First-principles data

| Formula | Space group | System | Theory | Remark | Result |
|---|---|---|---|---|---|
| InGaSeTe | P3m1 | sheet, 2 layers | r2SCAN+D3(BJ) | doubtful | ionization potential (IP) 5.66 eV |
| ordered MoS0.25Se1.75 | Cm, #8 | - | rev-vdW-DF2 | - | electron effective mass m* 0.60 mₑ |